Simulation summary

When In3GaS4 (Cmmm) (on the lattice of In3GaSe4) is calculated with GGA-PBE, the density of states within about 0.2 eV of the Fermi level is 0.306 states/eV per atom.